IrNi8 (I4/mmm), neutral Ir-on-Ni antisite defect (IrNi) (next to 1 Ir and 11 Ni), 27-atom cell by r²SCAN → mean radial shift ⟨Δr⟩ of the defect's first neighbours (negative if inward) 0.022 Å, largest atomic shift in the host crystal 0.032 Å
ZrCoSi3 (Cmmm), neutral Co-site vacancy (VCo), 50-atom cell by r²SCAN → mean radial shift ⟨Δr⟩ of the defect's first neighbours (negative if inward) -0.147 Å, largest atomic shift in the host crystal 0.161 Å
Ba4GaO (Pmn21), neutral O vacancy, 24-atom cell by r²SCAN → mean radial shift ⟨Δr⟩ of the defect's first neighbours (negative if inward) 0.271 Å, largest atomic shift in the host crystal 0.373 Å
Y2PtAl6Ge4 (R-3m), neutral Pt-site vacancy (VPt), 52-atom cell by r²SCAN → mean radial shift ⟨Δr⟩ of the defect's first neighbours (negative if inward) -0.090 Å, largest atomic shift in the host crystal 0.269 Å
Sr4Fe3IrSi4 (P-4m2), neutral Si-site vacancy (VSi) (next to 4 Fe), 24-atom cell by GGA-PBEsol → mean radial shift ⟨Δr⟩ of the defect's first neighbours (negative if inward) -0.248 Å, largest atomic shift in the host crystal 0.272 Å
ScCu4In3O8 (P2/m), neutral In-site vacancy (VIn) (site 2 of 3), 32-atom cell by r²SCAN → mean radial shift ⟨Δr⟩ of the defect's first neighbours (negative if inward) 0.195 Å, largest atomic shift in the host crystal 0.317 Å
SrSnHf2O6 (R3), neutral O vacancy (next to 2 Hf and 1 Sn), 30-atom cell by HSE06 → mean radial shift ⟨Δr⟩ of the defect's first neighbours (negative if inward) -0.015 Å, largest atomic shift in the host crystal 0.210 Å
In5P4As (I-4), neutral In-site vacancy (VIn) (next to 1 As and 3 P), 30-atom cell by r²SCAN → mean radial shift ⟨Δr⟩ of the defect's first neighbours (negative if inward) -0.110 Å, largest atomic shift in the host crystal 0.351 Å
In6As5Sb (P-1), neutral In vacancy (next to 6 As), 24-atom cell by GGA-PBEsol → mean radial shift ⟨Δr⟩ of the defect's first neighbours (negative if inward) 0.048 Å, largest atomic shift in the host crystal 0.199 Å
Sr3Sn4Sb (I4/mcm), neutral Sr vacancy (11-fold site), 32-atom cell by GGA-PBEsol → mean radial shift ⟨Δr⟩ of the defect's first neighbours (negative if inward) -0.382 Å, largest atomic shift in the host crystal 1.565 Å
Ru3PtNi3Ge4 (P3m1), neutral Ni vacancy (site 3 of 3), 33-atom cell by r²SCAN → mean radial shift ⟨Δr⟩ of the defect's first neighbours (negative if inward) -0.086 Å, largest atomic shift in the host crystal 0.186 Å
Ti5Hf2C2N5 (P-1), neutral N vacancy (next to 6 Ti), 28-atom cell by r²SCAN → mean radial shift ⟨Δr⟩ of the defect's first neighbours (negative if inward) 0.101 Å, largest atomic shift in the host crystal 0.123 Å